## surface reaction HCOOH(ads) + F(ads) → HCOO(ads) + HF(ads) on Ru(0001)
harmonic transition-state theory on optB88-vdW//rev-vdW-DF2 results
remark: the same calculation in rev-vdW-DF2 missed its lab check on barriers; a lower minimum lies just before the saddle
common logarithm of the rate constant of the forward reaction in s⁻¹ per site, at 200 °C and unit coverages: 13.0
common logarithm of the rate constant of the forward reaction in s⁻¹ per site, at 300 °C and unit coverages: 13.1
common logarithm of the rate constant of the forward reaction in s⁻¹ per site, at 400 °C and unit coverages: 13.1